Formula; System; Theory; Remark; Result
gaseous SiOF(OH); name: fluoro(hydroxo)oxosilicon; ωB97X-D3(BJ); -; "ZPE 0.587 eV; harmonic wavenumber of the lowest-frequency vibration 323 cm^-1; maximum harmonic vibrational wavenumber 3890 cm^-1"
gaseous Si(NCO)4⁻; doublet, anion of: tetrakis(isocyanato)silane; ωB97X-D3(BJ); -; ZPE 1.484 eV
gaseous GaMePh⁺; singlet, cation of: methyl(phenyl)gallium; ωB97X-D3(BJ); -; ZPE 3.477 eV
gaseous Ta(SH)3; name: tris(sulfanyl)tantalum; ωB97X-D3(BJ); "a ground state's spin is unsure; the neutral has a lower form"; "ZPE 0.682 eV; harmonic wavenumber of the lowest-frequency vibration 88 cm^-1; maximum harmonic vibrational wavenumber 2261 cm^-1"